Relaxed structures from a DFT study of these cases:
- an O vacancy with added 2 H near the interface of SiO2 on the polar faces of Al0.25Ga0.75N
- an O vacancy near the interface of SiO2 on the polar faces of Al0.25Ga0.75N

They can include metastable forms and reference structures, such as a clean host or a free molecule. Learned potentials proposed many of the starting structures, and made any amorphous part.

A periodic cell (Al20Ga59H8N75O72Si33), relaxed in r2SCAN:
267
Lattice="11.4786 0 0 -0.4415 11.4701 0 0.8757 -0.6175 24.9292" pbc="T T T"
N 2.297 8.884 0.444
N 8.5 7.228 0.507
N 4.641 11.108 0.574
N 9.41 4.2 0.683
N 6.251 4.942 0.739
N 3.307 5.765 0.717
N 0.164 6.485 0.71
N 5.436 7.987 0.679
N 1.048 3.439 0.849
N 10.763 9.612 0.849
N 7.801 10.378 0.832
N 1.884 0.452 0.881
N 10.388 1.177 0.927
N 7.237 1.953 0.858
N 4.15 2.747 0.947
Ga 10.303 7.76 1.234
Ga 4.105 9.35 1.205
Ga 6.805 0.134 1.339
Ga 3.762 0.896 1.292
Ga 11.163 4.74 1.339
Ga 8.041 5.452 1.255
Ga 1.928 7.076 1.26
Ga 7.23 8.572 1.308
Al 1.06 10.108 1.296
Ga 9.025 2.436 1.403
Ga 2.802 4.022 1.421
Al 5.035 6.226 1.368
Al 9.497 10.904 1.44
Al 0.605 1.704 1.462
Ga 5.927 3.22 1.498
N 8.056 5.505 3.243
N 1.995 7.071 3.247
N 10.293 7.78 3.212
N 4.13 9.284 3.214
N 1.121 10.04 3.208
N 6.799 0.148 3.291
N 3.753 0.912 3.274
N 0.648 1.704 3.325
N 8.994 2.462 3.349
N 11.19 4.745 3.285
N 5.034 6.276 3.271
N 7.181 8.545 3.255
N 9.463 10.854 3.312
N 5.937 3.26 3.41
N 2.834 4.053 3.355
Ga 1.98 0.39 3.87
Ga 10.345 1.185 3.929
Ga 4.15 2.709 3.941
Ga 1.058 3.499 3.943
Ga 9.412 4.266 3.926
Al 6.343 5.031 3.92
Al 3.289 5.807 3.894
Ga 0.186 6.541 3.86
Ga 8.534 7.281 3.891
Al 5.449 8.046 3.861
Al 2.408 8.819 3.875
Ga 10.799 9.56 3.862
Ga 7.678 10.334 3.916
Ga 4.601 11.081 3.909
Ga 7.233 1.926 3.973
N 1.982 0.413 5.819
N 6.358 5.027 5.817
N 3.268 5.823 5.792
N 0.217 6.523 5.831
N 8.549 7.31 5.846
N 5.452 8.089 5.775
N 2.439 8.809 5.802
N 10.797 9.581 5.81
N 10.35 1.185 5.864
N 7.224 1.894 5.914
N 4.157 2.711 5.884
N 1.034 3.523 5.877
N 9.472 4.279 5.876
N 7.648 10.376 5.872
N 4.642 11.075 5.877
Ga 0.654 1.698 6.449
Ga 2.832 4.03 6.445
Al 11.216 4.778 6.442
Al 1.961 7.046 6.397
Ga 10.333 7.803 6.446
Al 4.185 9.326 6.438
Ga 1.083 10.103 6.431
Ga 9.449 10.854 6.44
Al 6.8 0.146 6.51
Ga 3.754 0.902 6.479
Ga 9.009 2.465 6.465
Ga 5.938 3.244 6.504
Ga 8.108 5.529 6.518
Ga 5.044 6.306 6.492
Ga 7.211 8.579 6.507
N 11.223 4.773 8.327
N 1.97 7.031 8.291
N 4.234 9.306 8.346
N 6.805 0.162 8.42
N 3.751 0.946 8.442
N 0.705 1.674 8.391
N 9.011 2.458 8.392
N 2.887 3.999 8.38
N 10.308 7.833 8.392
N 1.089 10.179 8.4
N 9.455 10.861 8.37
N 5.924 3.279 8.47
N 8.07 5.509 8.476
N 5.104 6.299 8.479
N 7.183 8.562 8.475
Ga 2.43 8.832 8.842
Al 2.019 0.463 8.98
Ga 10.366 1.18 8.956
Al 4.173 2.742 8.96
Ga 1.095 3.507 8.973
Ga 9.465 4.246 9.007
Ga 3.313 5.777 9.04
Ga 0.177 6.565 8.954
Ga 10.764 9.614 9.019
Ga 7.253 1.949 9.068
Al 6.357 5.012 9.146
Ga 8.55 7.305 9.103
Al 5.462 8.057 9.126
Ga 7.712 10.358 9.082
Ga 4.622 11.084 9.097
N 10.409 1.25 10.846
N 4.149 2.779 10.805
N 2.398 8.818 10.753
N 2.052 0.483 10.934
N 1.09 3.479 10.894
N 9.502 4.189 10.93
N 0.221 6.622 10.892
N 3.243 5.841 11.024
N 8.568 7.298 11.05
N 10.804 9.654 10.993
N 7.785 10.36 11.008
N 7.331 1.937 11.057
N 6.354 4.979 11.121
N 5.376 8.084 11.063
N 4.605 11.026 11.137
Ga 1.127 10.137 11.222
Al 1.943 7.109 11.273
Al 0.674 1.733 11.426
Ga 3.881 1.04 11.535
Al 9.112 2.441 11.471
Ga 11.279 4.788 11.491
Ga 5.883 3.123 11.603
Ga 2.816 4.004 11.644
Ga 6.886 0.125 11.732
Ga 8.198 5.471 11.668
Ga 10.351 7.844 11.715
Ga 7.215 8.588 11.651
Al 3.993 9.264 11.693
Ga 9.534 10.984 11.745
Ga 5.016 6.279 11.837
O 5.149 1.901 13.035
O 0.518 1.546 13.131
H 9.449 2.077 13.168
H 2.859 3.902 13.16
O 11.41 5.198 13.247
O 2.918 8.929 13.152
H 10.442 7.994 13.253
O 8.702 5.205 13.381
O 7.002 8.732 13.45
O 7.315 -0.053 13.489
Si 10.602 0.945 13.691
O 4.917 6.127 13.668
Si 10.105 5.153 14.175
Si 7.225 10.069 14.322
H 9.338 9.389 14.502
Si 5.21 2.234 14.649
O 6.396 3.358 14.784
Si 2.983 9.089 14.788
O 8.793 10.113 14.831
O 3.804 10.479 14.883
O 10.166 3.783 15.038
O 3.729 2.721 15.054
Si 4.284 6.299 15.145
O 10.699 1.281 15.282
O 3.029 5.245 15.317
O 10.126 6.383 15.25
O 3.716 7.796 15.361
O 5.617 1.041 15.65
O 1.179 3.206 15.624
O 6.294 10.09 15.648
O 1.642 9.261 15.696
Si 2.705 3.726 15.801
Si 11.112 2.776 15.859
Si 4.955 10.938 15.92
O 7.842 5.309 15.983
Si 7.179 3.824 16.136
O 5.28 6.176 16.441
Si 8.967 6.438 16.366
O 8.498 7.987 16.535
O 10.77 9.456 16.609
O 8.222 2.714 16.667
Si 0.825 9.244 17.109
O 6.069 3.911 17.321
Si 9.299 9.21 17.265
O 10.687 2.804 17.434
O 3.025 3.641 17.367
O 4.415 10.597 17.39
O 8.394 10.526 17.542
Si 5.696 5.411 17.818
O 9.551 6.001 17.81
Si 9.158 2.693 18.004
O 0.994 7.853 17.957
O 1.284 10.457 18.126
O 7.008 5.959 18.641
Si 3.08 4.462 18.741
O 8.944 1.334 18.824
O 4.443 5.344 18.829
O 1.816 5.461 18.843
O 9.704 8.729 18.776
Si 5.184 -0.455 18.915
Si 8.331 -0.152 18.876
O 6.744 -0.109 18.988
O 8.73 3.895 19.018
Si 8.549 5.508 18.986
O 4.388 0.923 19.2
Si 1.397 6.961 19.263
Si 1.065 10.93 19.684
O 4.329 9.752 19.85
O 3.083 3.315 19.859
O 1.978 0.97 20.034
O 2.694 7.63 19.969
O 10.981 10.761 20.032
Si 9.789 9.673 20.092
Si 3.398 1.769 20.162
O 8.435 10.54 20.196
O 11.655 6.784 20.34
O 9.031 6.193 20.363
Si 3.169 8.998 20.69
O 1.878 9.974 20.704
Si 10.239 6.997 21.084
O 9.985 8.586 21.252
O 4.183 1.882 21.574
O 5.787 -0.2 22.056
O 3.586 8.652 22.226
Si 5.214 1.193 22.594
O 10.16 6.462 22.644
O 6.153 8.686 23.138
O 5.356 4.235 23.22
O 6.42 1.984 23.345
O 11.509 4.273 23.284
O 2.761 4.771 23.339
O 1.507 7.362 23.275
O 10.202 1.937 23.39
O 8.786 4.117 23.372
O 7.424 6.304 23.399
O 1.576 0.932 23.506
O 4.702 6.657 23.54
Ga 6.034 10.428 23.494
O 8.221 -0.516 23.55
Si 2.668 8.418 23.557
O 8.755 8.377 23.563
O 10.36 10.388 23.589
Ga 7.022 3.756 23.716
Ga 1.179 5.608 23.681
Si 8.977 6.795 23.7
O 1.998 9.912 23.664
O 4.164 0.645 23.782
Si 10.216 3.486 23.794
Si 4.216 5.129 23.842
Si 6.17 7.289 23.829
Ga 11.307 0.628 23.872
Si 8.886 9.907 23.986
Si 2.726 -0.02 24.055
H 8.085 1.309 24.761
H 1.947 2.808 24.753
H 11.587 9.086 24.756
H 5.128 2.176 24.863

A periodic cell (Al20Ga59H8N75O72Si33, charge +1, net moment 1 μB), relaxed in r2SCAN:
267
Lattice="11.4786 0 0 -0.4415 11.4701 0 0.8757 -0.6175 24.9292" pbc="T T T"
N 8.527 7.156 0.516
N 2.343 8.821 0.473
N 4.668 11.057 0.599
N 9.452 4.141 0.701
N 3.337 5.702 0.744
N 0.204 6.429 0.731
N 5.454 7.928 0.709
N 6.28 4.88 0.764
N 1.931 0.409 0.888
N 10.424 1.117 0.942
N 7.275 1.895 0.879
N 1.082 3.382 0.867
N 10.798 9.55 0.864
N 7.831 10.325 0.873
N 4.182 2.681 0.961
Ga 10.338 7.699 1.244
Ga 4.137 9.297 1.232
Ga 3.795 0.836 1.324
Ga 8.075 5.385 1.266
Ga 1.966 7.02 1.286
Ga 7.26 8.51 1.318
Al 1.1 10.056 1.29
Ga 6.835 0.078 1.361
Ga 9.067 2.377 1.417
Ga 2.837 3.958 1.44
Ga 11.202 4.684 1.358
Al 5.065 6.164 1.391
Al 0.643 1.645 1.472
Ga 5.958 3.157 1.51
Al 9.537 10.845 1.456
N 10.342 7.716 3.229
N 4.172 9.225 3.243
N 1.167 9.978 3.216
N 6.838 0.085 3.32
N 3.791 0.848 3.305
N 0.691 1.639 3.34
N 11.236 4.682 3.308
N 8.103 5.437 3.258
N 5.071 6.214 3.296
N 2.038 7.01 3.276
N 7.225 8.479 3.274
N 9.515 10.791 3.332
N 9.043 2.398 3.367
N 5.974 3.196 3.426
N 2.873 3.989 3.379
Ga 2.014 0.321 3.886
Ga 10.393 1.12 3.946
Ga 9.46 4.202 3.939
Al 6.388 4.968 3.922
Al 3.326 5.744 3.915
Ga 0.233 6.477 3.883
Ga 8.585 7.214 3.892
Al 5.49 7.986 3.875
Al 2.45 8.758 3.895
Ga 10.853 9.496 3.875
Ga 7.731 10.271 3.916
Ga 4.639 11.015 3.931
Ga 7.28 1.868 3.975
Ga 4.188 2.646 3.954
Ga 1.098 3.428 3.961
N 2.019 0.337 5.841
N 6.412 4.965 5.822
N 3.309 5.758 5.822
N 5.498 8.027 5.797
N 2.492 8.742 5.832
N 10.864 9.512 5.833
N 10.406 1.115 5.891
N 7.281 1.838 5.92
N 4.196 2.646 5.903
N 1.077 3.441 5.902
N 9.529 4.21 5.899
N 0.277 6.451 5.866
N 8.615 7.238 5.851
N 7.714 10.312 5.88
N 4.683 11.005 5.912
Al 2.014 6.992 6.434
Al 6.858 0.085 6.479
Ga 3.778 0.838 6.484
Ga 0.707 1.619 6.487
Ga 9.068 2.396 6.472
Ga 5.983 3.181 6.484
Ga 2.865 3.962 6.458
Al 11.273 4.704 6.464
Ga 8.163 5.462 6.515
Ga 5.093 6.235 6.482
Ga 10.395 7.738 6.462
Ga 7.277 8.506 6.473
Al 4.225 9.252 6.469
Ga 1.147 10.029 6.474
Ga 9.522 10.78 6.455
N 6.875 0.108 8.384
N 0.76 1.578 8.449
N 9.077 2.384 8.418
N 2.907 3.93 8.4
N 11.289 4.687 8.361
N 2.036 6.986 8.35
N 10.389 7.765 8.413
N 7.268 8.483 8.436
N 4.287 9.227 8.418
N 9.547 10.779 8.402
N 3.764 0.884 8.451
N 5.963 3.214 8.451
N 8.13 5.441 8.482
N 5.16 6.221 8.473
N 1.178 10.095 8.452
Al 4.208 2.677 8.936
Ga 10.426 1.101 8.978
Ga 7.292 1.901 9.017
Ga 1.136 3.405 9.032
Ga 9.523 4.184 9.003
Ga 3.369 5.7 9.034
Ga 0.239 6.484 8.974
Ga 2.474 8.77 8.972
Ga 7.771 10.28 9.006
Ga 4.677 11.073 9.001
Al 2.061 0.36 9.091
Al 6.41 4.938 9.124
Ga 8.633 7.241 9.094
Al 5.581 7.962 9.071
Ga 10.881 9.533 9.081
N 4.181 2.718 10.769
N 10.43 1.164 10.925
N 9.546 4.115 10.941
N 0.299 6.524 10.91
N 7.813 10.293 10.925
N 7.349 1.905 11.016
N 1.099 3.343 10.989
N 3.313 5.737 11.018
N 8.662 7.232 11.038
N 5.557 7.998 11.034
N 2.533 8.731 10.983
N 10.936 9.563 11.037
N 4.676 11.037 11.02
N 2.079 0.393 11.065
N 6.4 4.911 11.094
Al 2.017 6.987 11.293
Al 4.263 9.267 11.301
Al 9.11 2.379 11.39
Al 0.676 1.59 11.524
Ga 11.318 4.714 11.523
Ga 6.935 0.085 11.585
Ga 3.904 0.997 11.553
Ga 5.893 3.073 11.579
Ga 2.869 3.908 11.634
Ga 8.232 5.418 11.628
Ga 9.566 10.824 11.589
Ga 7.373 8.536 11.677
Ga 1.224 10.036 11.718
Ga 5.075 6.199 11.799
Ga 10.442 7.761 11.757
O 5.026 1.881 13.011
H 2.888 3.789 13.152
O 11.772 1.135 13.299
H 9.31 1.744 13.341
O 11.387 5.123 13.279
H 10.524 7.849 13.283
O 7.125 -0.005 13.36
O 8.663 5.164 13.352
O 7.439 8.874 13.465
O 1.62 9.762 13.48
O 4.949 6.089 13.623
H 0.91 1.39 14.007
Si 10.168 0.699 14.108
Si 10.051 5.155 14.165
Si 7.35 10.285 14.234
O 3.139 7.747 14.417
Si 5.1 2.231 14.621
O 8.882 10.862 14.594
O 6.282 3.376 14.674
Si 2.584 9.267 14.669
O 3.9 10.241 14.662
Si 4.013 6.435 14.896
O 10.05 3.779 15.019
O 3.629 2.725 15.097
O 2.899 5.26 15.17
O 10.065 6.398 15.216
O 5.477 0.976 15.547
O 10.686 1.344 15.504
O 1.071 3.211 15.594
O 6.411 10.176 15.556
Si 2.6 3.784 15.774
O 7.632 5.598 15.798
Si 4.947 10.842 15.767
Si 10.991 2.891 15.962
Si 6.976 4.1 15.97
O 1.876 9.336 16.101
Si 8.852 6.621 16.251
O 4.857 6.667 16.306
O 8.573 8.225 16.416
O 7.99 3.037 16.639
O 10.854 9.611 16.645
O 5.737 4.315 16.994
O 4.39 10.509 17.239
O 2.81 3.811 17.348
Si 0.832 9.303 17.317
Si 9.372 9.368 17.271
O 10.467 3.056 17.492
O 8.474 10.704 17.472
Si 5.414 5.788 17.6
O 9.309 6.141 17.725
Si 8.898 2.943 17.989
O 0.874 7.842 18.038
O 6.762 6.25 18.429
O 1.248 10.47 18.379
O 8.663 1.536 18.717
O 4.239 5.605 18.684
Si 8.267 -0.024 18.782
Si 2.991 4.566 18.751
O 9.726 8.914 18.795
Si 4.675 10.946 18.779
O 6.686 -0.204 18.854
Si 8.262 5.737 18.895
O 8.405 4.117 19.003
O 4.322 0.86 19.077
O 1.682 5.46 19.061
Si 1.243 6.986 19.374
O 3.265 3.359 19.772
O 4.251 9.707 19.751
Si 1.509 -0.437 19.902
O 1.988 1.098 20.108
Si 3.472 1.794 20.105
O 2.489 7.725 20.086
Si 9.738 9.825 20.15
O 8.432 10.765 20.125
O 8.746 6.42 20.27
O 11.426 6.852 20.341
O 10.993 10.836 20.288
Si 3.141 9.051 20.743
O 1.968 10.156 20.917
Si 10.005 7.09 21.051
O 9.764 8.681 21.275
O 4.324 1.859 21.478
O 5.825 -0.266 22.058
O 3.637 8.635 22.239
Si 5.264 1.144 22.566
O 10.017 6.432 22.552
O 5.378 4.181 23.244
O 6.148 8.631 23.175
O 6.461 1.927 23.344
O 11.493 4.293 23.286
O 1.572 7.301 23.282
O 10.253 1.9 23.396
O 8.806 4.074 23.41
O 2.782 4.676 23.372
O 7.392 6.231 23.432
O 1.593 0.855 23.511
Ga 6.053 10.377 23.512
O 8.244 -0.576 23.579
O 4.684 6.604 23.567
O 8.726 8.309 23.641
Si 2.734 8.354 23.576
O 10.376 10.317 23.624
O 4.174 0.628 23.732
Ga 7.043 3.697 23.733
Ga 1.224 5.557 23.7
Si 8.944 6.72 23.718
O 2.047 9.839 23.727
Si 10.246 3.446 23.809
Ga 11.326 0.564 23.884
Si 4.232 5.061 23.87
Si 6.157 7.233 23.861
Si 8.901 9.844 24.025
Si 2.764 -0.072 24.054
H 8.121 1.247 24.783
H 1.988 2.756 24.77
H 11.619 9.026 24.772
H 5.15 2.099 24.874

A periodic cell (Al20Ga59H8N75O72Si33, charge +2), relaxed in r2SCAN:
267
Lattice="11.4786 0 0 -0.4415 11.4701 0 0.8757 -0.6175 24.9292" pbc="T T T"
N 8.52 7.142 0.51
N 2.338 8.809 0.473
N 4.659 11.044 0.601
N 9.445 4.128 0.704
N 3.329 5.69 0.743
N 0.198 6.419 0.73
N 5.446 7.913 0.708
N 6.272 4.867 0.768
N 1.922 0.398 0.889
N 10.414 1.105 0.949
N 7.267 1.881 0.887
N 1.072 3.369 0.87
N 10.789 9.537 0.868
N 7.821 10.31 0.878
N 4.173 2.668 0.964
Ga 10.329 7.685 1.238
Ga 4.129 9.283 1.226
Ga 3.784 0.823 1.319
Ga 8.067 5.372 1.259
Ga 1.96 7.008 1.28
Ga 7.251 8.494 1.311
Al 1.092 10.044 1.28
Ga 6.825 0.064 1.36
Ga 9.058 2.365 1.418
Ga 2.827 3.947 1.435
Ga 11.194 4.673 1.353
Al 5.056 6.151 1.387
Al 0.633 1.631 1.471
Ga 5.948 3.143 1.508
Al 9.527 10.831 1.454
N 10.332 7.7 3.231
N 4.159 9.208 3.243
N 1.154 9.962 3.218
N 6.825 0.068 3.327
N 3.776 0.831 3.307
N 0.676 1.621 3.346
N 11.224 4.666 3.311
N 8.091 5.42 3.259
N 5.057 6.197 3.297
N 2.026 6.993 3.278
N 7.212 8.461 3.275
N 9.503 10.774 3.338
N 9.03 2.381 3.376
N 5.96 3.179 3.43
N 2.859 3.972 3.379
Ga 2.001 0.303 3.88
Ga 10.38 1.102 3.944
Ga 4.172 2.63 3.948
Ga 9.448 4.187 3.935
Al 6.374 4.952 3.914
Al 3.312 5.726 3.911
Ga 0.223 6.459 3.875
Ga 8.572 7.195 3.882
Al 5.475 7.968 3.867
Al 2.438 8.74 3.888
Ga 10.841 9.478 3.87
Ga 7.718 10.252 3.91
Ga 4.623 10.997 3.922
Ga 7.265 1.853 3.97
Ga 1.085 3.412 3.955
N 2.001 0.316 5.846
N 6.393 4.947 5.82
N 3.291 5.735 5.826
N 8.6 7.216 5.847
N 5.478 8.006 5.797
N 2.476 8.72 5.834
N 10.848 9.49 5.843
N 10.387 1.093 5.905
N 7.263 1.822 5.926
N 4.175 2.627 5.905
N 1.06 3.418 5.903
N 9.513 4.19 5.906
N 0.262 6.427 5.869
N 7.698 10.29 5.889
N 4.661 10.984 5.912
Al 1.998 6.97 6.43
Ga 10.379 7.708 6.448
Ga 9.505 10.756 6.449
Al 6.833 0.066 6.462
Ga 3.761 0.819 6.477
Ga 0.694 1.6 6.477
Ga 9.048 2.379 6.465
Ga 5.959 3.167 6.472
Ga 2.844 3.94 6.457
Al 11.26 4.68 6.46
Ga 8.143 5.443 6.505
Ga 5.073 6.213 6.476
Ga 7.258 8.477 6.455
Al 4.207 9.232 6.463
Ga 1.137 10.007 6.463
N 6.839 0.088 8.373
N 9.055 2.365 8.433
N 5.933 3.199 8.445
N 2.877 3.903 8.408
N 11.277 4.656 8.365
N 2.019 6.963 8.355
N 10.37 7.728 8.409
N 7.244 8.448 8.426
N 4.266 9.205 8.427
N 9.525 10.749 8.434
N 3.74 0.861 8.455
N 0.738 1.552 8.457
N 8.106 5.423 8.479
N 5.136 6.197 8.474
N 1.168 10.069 8.458
Ga 10.412 1.092 8.942
Al 4.181 2.656 8.935
Ga 7.251 1.885 8.987
Ga 1.115 3.374 9.049
Ga 9.505 4.181 8.986
Ga 3.349 5.671 9.034
Ga 0.226 6.451 8.968
Ga 2.46 8.738 8.973
Ga 10.888 9.479 9.037
Ga 7.711 10.245 8.95
Ga 4.646 11.051 8.998
Al 2.043 0.338 9.09
Al 6.387 4.919 9.121
Ga 8.611 7.215 9.091
Al 5.557 7.934 9.065
N 4.152 2.694 10.771
N 9.528 4.101 10.929
N 0.279 6.49 10.905
N 7.748 10.259 10.89
N 10.383 1.112 10.964
N 7.311 1.894 10.985
N 1.058 3.277 11.026
N 3.291 5.703 11.019
N 8.644 7.21 11.045
N 5.539 7.976 11.029
N 2.512 8.698 11.014
N 10.928 9.526 11.036
N 4.652 11.016 11.037
N 2.057 0.363 11.072
N 6.38 4.895 11.099
Al 9.062 2.373 11.284
Al 1.996 6.945 11.303
Al 4.248 9.241 11.312
Ga 9.518 10.746 11.254
Ga 11.297 4.68 11.532
Ga 6.901 0.088 11.569
Ga 3.888 0.983 11.565
Al 0.648 1.515 11.563
Ga 5.862 3.064 11.584
Ga 8.21 5.393 11.642
Ga 2.841 3.874 11.65
Ga 7.342 8.498 11.677
Ga 1.231 10.006 11.708
Ga 5.05 6.18 11.798
Ga 10.425 7.708 11.764
O 5.033 1.909 13.021
H 2.874 3.786 13.168
O 7.234 0.088 13.323
O 11.711 0.688 13.317
O 11.386 5.124 13.275
H 10.552 7.853 13.283
O 8.675 5.133 13.355
O 7.458 8.927 13.442
H 9.508 1.786 13.467
O 1.633 9.979 13.52
O 4.947 6.172 13.621
H 0.935 0.102 13.697
Si 10.059 5.151 14.179
Si 7.425 10.353 14.182
Si 10.275 0.803 14.299
O 3.112 7.833 14.364
O 9.039 10.876 14.356
Si 5.112 2.297 14.63
O 6.295 3.439 14.668
Si 2.621 9.365 14.678
O 3.98 10.277 14.659
Si 4.002 6.526 14.887
O 10.081 3.778 15.04
O 3.65 2.809 15.104
O 2.902 5.346 15.16
O 10.08 6.414 15.205
O 5.503 1.038 15.544
O 6.518 10.296 15.525
O 10.795 1.398 15.677
O 1.094 3.356 15.686
Si 2.638 3.876 15.8
O 7.642 5.679 15.772
Si 5.024 10.904 15.764
Si 6.98 4.186 15.962
Si 11.043 2.994 16.057
O 1.921 9.424 16.108
Si 8.876 6.674 16.245
O 4.84 6.779 16.296
O 8.634 8.286 16.406
O 7.992 3.13 16.647
O 10.902 9.674 16.64
O 5.735 4.427 16.968
O 4.475 10.545 17.23
Si 0.874 9.353 17.329
Si 9.425 9.421 17.282
O 2.904 3.904 17.361
O 8.534 10.768 17.458
O 10.462 3.193 17.556
Si 5.418 5.897 17.588
O 9.317 6.183 17.719
Si 8.882 3.037 18.013
O 0.909 7.878 18.015
O 6.775 6.363 18.395
O 1.289 10.504 18.401
O 8.676 1.605 18.7
O 4.272 5.708 18.701
Si 8.315 0.037 18.776
Si 3.048 4.64 18.776
O 9.782 8.977 18.802
Si 4.728 10.981 18.782
O 6.74 -0.173 18.859
Si 8.253 5.819 18.892
O 8.357 4.197 19.023
O 4.369 0.895 19.072
O 1.722 5.511 19.087
Si 1.259 7.037 19.373
O 4.293 9.736 19.741
O 3.342 3.417 19.776
Si 1.561 -0.374 19.917
O 2.024 1.17 20.076
Si 3.519 1.843 20.095
O 2.481 7.808 20.088
O 8.496 10.839 20.115
Si 9.789 9.883 20.165
O 8.741 6.508 20.259
O 11.427 6.9 20.32
O 11.052 10.88 20.32
Si 3.177 9.108 20.749
O 2.047 10.256 20.938
Si 10.014 7.141 21.048
O 9.79 8.733 21.285
O 4.347 1.878 21.481
O 5.827 -0.266 22.059
O 3.651 8.657 22.244
O 10.018 6.447 22.534
Si 5.266 1.143 22.572
O 5.378 4.176 23.243
O 6.146 8.622 23.178
O 11.484 4.29 23.291
O 1.586 7.286 23.269
O 6.459 1.918 23.364
O 10.24 1.893 23.401
O 8.804 4.081 23.417
O 2.777 4.657 23.372
O 7.386 6.221 23.426
O 1.582 0.846 23.515
Ga 6.048 10.369 23.51
O 8.238 -0.584 23.587
O 4.674 6.597 23.565
Si 2.739 8.347 23.57
O 8.719 8.298 23.642
O 10.37 10.307 23.641
O 4.165 0.618 23.727
Ga 7.041 3.691 23.733
Ga 1.225 5.548 23.694
Si 8.941 6.707 23.706
O 2.035 9.825 23.736
Si 10.24 3.44 23.81
Ga 11.315 0.557 23.886
Si 4.227 5.05 23.865
Si 6.151 7.221 23.856
Si 2.755 -0.083 24.05
Si 8.893 9.832 24.029
H 8.111 1.235 24.79
H 1.978 2.74 24.773
H 11.608 9.016 24.775
H 5.144 2.087 24.878
